defect chalcopyrite cobalt thiogallate (temperature: 300) was studied in Boltzmann equation in the hybrid HSE06 (remark: without scattering by spins), where its average κ_L at 300 K (HSE06, BTE) equals 17.55 W/mK, its HSE06-BTE phonon thermal conductivity at 300 K, minimised over all directions equals 15.71 W/mK and its anisotropy factor κ_lat(max)/κ_lat(min) at T = 300 K from the BTE with the HSE06 hybrid functional equals 1.35.
Within Boltzmann equation in the hybrid HSE06, WMg₃O₆ in #148 (temperature: 300) is found to have an average κ_L at 300 K (HSE06, BTE) of 3.04 W/mK, a HSE06-BTE phonon thermal conductivity at 300 K, minimised over all directions of 2.81 W/mK, an anisotropy factor κ_lat(max)/κ_lat(min) at T = 300 K from the BTE with the HSE06 hybrid functional of 1.12, an avg. phonon linewidth/frequency (300 K, BTE, HSE06) of 4.70 % and a coherence fraction κ_C/κ_L at 300 K (HSE06, BTE) of 27.04 %.
Within Boltzmann equation in the hybrid HSE06, Mg2VO3 in P-3m1 (temperature: 300) (remark: without scattering by spins) is found to have an average κ_L at 300 K (HSE06, BTE) of 29.35 W/mK, a HSE06-BTE phonon thermal conductivity at 300 K, minimised over all directions of 23.76 W/mK and an anisotropy factor κ_lat(max)/κ_lat(min) at T = 300 K from the BTE with the HSE06 hybrid functional of 1.35.
Within Boltzmann equation in the hybrid HSE06, AlIn₃P₄ in #121 (temperature: 300, grain: 20) is found to have an average κ_L at 300 K (HSE06, BTE) of 38.52 W/mK, a HSE06-BTE phonon thermal conductivity at 300 K, minimised over all directions of 36.72 W/mK, an anisotropy factor κ_lat(max)/κ_lat(min) at T = 300 K from the BTE with the HSE06 hybrid functional of 1.07, an avg. phonon linewidth/frequency (300 K, BTE, HSE06) of 0.54 %, a coherence fraction κ_C/κ_L at 300 K (HSE06, BTE) of 0.13 % and an isotropically averaged κ_ph for 20 nm grains at 300 K at the HSE06 level of 2.79 W/mK.
PdSeS in #19 (temperature: 300) was studied in Boltzmann equation in the hybrid HSE06+D3, where its average κ_L at 300 K (HSE06, BTE) equals 17.37 W/mK, its HSE06-BTE phonon thermal conductivity at 300 K, minimised over all directions equals 3.91 W/mK, its anisotropy factor κ_lat(max)/κ_lat(min) at T = 300 K from the BTE with the HSE06 hybrid functional equals 6.62, its avg. phonon linewidth/frequency (300 K, BTE, HSE06) equals 0.58 % and its coherence fraction κ_C/κ_L at 300 K (HSE06, BTE) equals 0.39 %.
lithium calcium silicate (Li₂CaSiO₄) in #121 (temperature: 300) was studied in Boltzmann equation in the hybrid HSE06, where its average κ_L at 300 K (HSE06, BTE) equals 6.52 W/mK, its HSE06-BTE phonon thermal conductivity at 300 K, minimised over all directions equals 4.78 W/mK, its anisotropy factor κ_lat(max)/κ_lat(min) at T = 300 K from the BTE with the HSE06 hybrid functional equals 1.55, its avg. phonon linewidth/frequency (300 K, BTE, HSE06) equals 2.10 % and its coherence fraction κ_C/κ_L at 300 K (HSE06, BTE) equals 6.00 %.
UFeSr₂O₆ in #14 (temperature: 300) was studied in Boltzmann equation in the hybrid HSE06 (remark: without scattering by spins, k-mesh untested), where its average κ_L at 300 K (HSE06, BTE) equals 3.15 W/mK, its HSE06-BTE phonon thermal conductivity at 300 K, minimised over all directions equals 3.00 W/mK and its anisotropy factor κ_lat(max)/κ_lat(min) at T = 300 K from the BTE with the HSE06 hybrid functional equals 1.11.
Within Boltzmann equation in the hybrid HSE06, GaIn₃Sb₄ in #215 (temperature: 300) (remark: k-mesh untested) is found to have an average κ_L at 300 K (HSE06, BTE) of 13.55 W/mK, a HSE06-BTE phonon thermal conductivity at 300 K, minimised over all directions of 13.55 W/mK and an anisotropy factor κ_lat(max)/κ_lat(min) at T = 300 K from the BTE with the HSE06 hybrid functional of 1.00.
Within Boltzmann equation in the hybrid HSE06, GaCuTeS in #9 (temperature: 300) is found to have an average κ_L at 300 K (HSE06, BTE) of 6.95 W/mK, a HSE06-BTE phonon thermal conductivity at 300 K, minimised over all directions of 5.93 W/mK, an anisotropy factor κ_lat(max)/κ_lat(min) at T = 300 K from the BTE with the HSE06 hybrid functional of 1.37, an avg. phonon linewidth/frequency (300 K, BTE, HSE06) of 2.23 % and a coherence fraction κ_C/κ_L at 300 K (HSE06, BTE) of 1.19 %.
Within Boltzmann equation in the hybrid HSE06, Sc₂SiS in #166 (temperature: 300) (remark: without scattering by electrons; metallic, and in good metals electrons carry most of the heat; the lattice part leaves out scattering by electrons, so may be too high) is found to have an average κ_L at 300 K (HSE06, BTE) of 14.47 W/mK, a HSE06 lattice thermal conductivity along the least conductive direction at 300 K of 14.35 W/mK and a κ_L,max/κ_L,min (HSE06, 300 K) of 1.03.
AlSiO₃ in #162 (temperature: 300) was studied in Boltzmann equation in the hybrid HSE06, where its average κ_L at 300 K (HSE06, BTE) equals 59.22 W/mK, its HSE06-BTE phonon thermal conductivity at 300 K, minimised over all directions equals 45.25 W/mK, its anisotropy factor κ_lat(max)/κ_lat(min) at T = 300 K from the BTE with the HSE06 hybrid functional equals 1.46, its avg. phonon linewidth/frequency (300 K, BTE, HSE06) equals 0.55 % and its coherence fraction κ_C/κ_L at 300 K (HSE06, BTE) equals 1.06 %.
Within Boltzmann equation in the hybrid HSE06, Sr2MnSbO6 in I4/m (temperature: 300) (remark: without scattering by spins) is found to have an average κ_L at 300 K (HSE06, BTE) of 3.72 W/mK, a HSE06-BTE phonon thermal conductivity at 300 K, minimised over all directions of 3.23 W/mK and an anisotropy factor κ_lat(max)/κ_lat(min) at T = 300 K from the BTE with the HSE06 hybrid functional of 1.23.
Within Boltzmann equation in the hybrid HSE06, CuPt2Se4 in P2/m (temperature: 300) is found to have an average κ_L at 300 K (HSE06, BTE) of 6.35 W/mK, a HSE06-BTE phonon thermal conductivity at 300 K, minimised over all directions of 5.32 W/mK, an anisotropy factor κ_lat(max)/κ_lat(min) at T = 300 K from the BTE with the HSE06 hybrid functional of 1.33, an avg. phonon linewidth/frequency (300 K, BTE, HSE06) of 2.10 % and a coherence fraction κ_C/κ_L at 300 K (HSE06, BTE) of 2.56 %.
Cu₂GeTe₂Se in #36 (temperature: 300) was studied in Boltzmann equation in the hybrid HSE06, where its average κ_L at 300 K (HSE06, BTE) equals 4.29 W/mK, its HSE06-BTE phonon thermal conductivity at 300 K, minimised over all directions equals 4.10 W/mK, its anisotropy factor κ_lat(max)/κ_lat(min) at T = 300 K from the BTE with the HSE06 hybrid functional equals 1.11, its avg. phonon linewidth/frequency (300 K, BTE, HSE06) equals 1.72 % and its coherence fraction κ_C/κ_L at 300 K (HSE06, BTE) equals 2.31 %.
Within Boltzmann equation in the hybrid HSE06, ScRbO₂ in #166 (temperature: 300) is found to have an average κ_L at 300 K (HSE06, BTE) of 8.25 W/mK, a HSE06-BTE phonon thermal conductivity at 300 K, minimised over all directions of 5.93 W/mK, an anisotropy factor κ_lat(max)/κ_lat(min) at T = 300 K from the BTE with the HSE06 hybrid functional of 1.59, an avg. phonon linewidth/frequency (300 K, BTE, HSE06) of 2.77 % and a coherence fraction κ_C/κ_L at 300 K (HSE06, BTE) of 2.24 %.
Within Boltzmann equation in the hybrid HSE06, mercury ferrite (HgFe₂O₄) in #227 (temperature: 300) (remark: without scattering by spins) is found to have an average κ_L at 300 K (HSE06, BTE) of 3.86 W/mK, a HSE06-BTE phonon thermal conductivity at 300 K, minimised over all directions of 3.86 W/mK and an anisotropy factor κ_lat(max)/κ_lat(min) at T = 300 K from the BTE with the HSE06 hybrid functional of 1.00.